Simulation summary

At the DFT (r2SCAN) level, the (110) surface plane of MoRu<sub>3</sub>Al<sub>2</sub> intermetallic [P4/mmm] (8.4 Å film) shows an average DOS within approximately ±0.2 eV of the Fermi level of 0.582 states/eV per atom.

According to HSE12s, the ordered InAs<sub>0.2</sub>Sb<sub>0.8</sub>(11-20) surface [R-3m] (6.3 Å film) (remark: doubtful: it includes the strain energy of another functional's geometry) has a surface energy of 0.4 J m-2.

At the optB88-vdW level, the (10-11) surface plane of La<sub>2</sub>Al<sub>2</sub>Se (lanthanum aluminum selenide) [R-3m] (14.9 Å film) shows an E<sub>vac</sub> − E<sub>F</sub> of 2.4 eV.

At the hybrid DFT (HSE06) level, the (11-20) surface of MgSnF6 [R-3] (10.6 Å film) shows an ionization energy of 11.2 eV.

At the DFT (r2SCAN) level, Au substituting for V in VCo3 [Pm-3m] (1 in 8) shows a ΔE<sub>sub</sub> of 3.3 eV.

According to DFT (r2SCAN), Cd substituting for Mg (CdMg) (12-fold site) in BaMg<sub>6</sub>Al<sub>2</sub> intermetallic [P4/mmm] (1 in 48) has a lattice constant a of 4.823 Å, a unit-cell parameter c of 9.706 Å, an avg. dopant–NN distance (12 neighbors) of 3.190 Å and a relative variation of the volume per atom of -0.302 %.

According to hybrid DFT (HSE06), In<sub>3</sub>NAsSb [Imm2] has an average DOS within approximately ±0.4 eV of the Fermi level of 0.117 states/eV per atom.

According to DFT (LDA), a neutral In antisite on the Cu site (InCu) in Cu<sub>4</sub>InSb (copper indium antimonide) [F-43m] (24-atom cell, from the pure elements) (remark: doubtful) has a formation enthalpy of 0.4 eV.

According to r2SCAN+SOC, Mg<sub>5</sub>PdAg<sub>4</sub> intermetallic [P4/mmm] (remark: doubtful: it includes the strain energy of another functional's geometry) has an E<sub>form</sub> of -0.3 eV per atom.

At the r2SCAN+rVV10 level, As substituting for S (AsS) (next to 2 Mo and 1 W) in ordered W<sub>0.25</sub>Mo<sub>0.75</sub>SSe [Imm2] (12.5% As) (remark: doubtful: the moment doesn't fit the electron count, so bands are partly filled on this k-mesh) shows a total spin magnetic moment of the cell of 0.567 μ_B and a maximum local spin moment of 0.106 μ_B.

At the SevenNet-0 (machine-learned potential) level, the (0001) surface of MgCu2Zn4 [R-3m] (12.4 Å film) shows a surface energy of 1.0 J m-2.

At the hybrid DFT (HSE06) level, a neutral Te antisite on the Sb site (TeSb) in Bi<sub>2</sub>Sb<sub>2</sub>Te<sub>3</sub> [R-3m] (28-atom cell) shows a computed E<sub>LUMO</sub> − E<sub>HOMO</sub> of 0.000 eV.

At the rSCAN level, LaTl<sub>2</sub>BiSe<sub>4</sub> (lanthanum thallium bismuth selenide) [P2/m] shows a hole conductivity effective mass (directional harmonic mean) of 0.389 m_e.

According to DFT (r2SCAN), the Cu<sub>3</sub>O<sub>2</sub>F<sub>2</sub>(010) surface [P2<sub>1</sub>/c] (12.0 Å film) (remark: doubtful: two programs disagree under PBEsol) has a maximum local spin moment of 0.701 μ_B.

At the r2SCAN+rVV10 level, the ordered ZnS<sub>0.4</sub>Se<sub>0.2</sub>Te<sub>0.4</sub>(100) surface [I-4m2] (8.1 Å film) shows a surface energy of 0.5 J m-2.

At the r2SCAN+rVV10 level, RuRh<sub>5</sub>Ni<sub>2</sub> intermetallic [I4/mmm] shows an average DOS within approximately ±0.4 eV of the Fermi level of 1.015 states/eV per atom, a spin polarisation near the Fermi level of -14.69 % and a maximum local spin moment of 1.210 μ_B.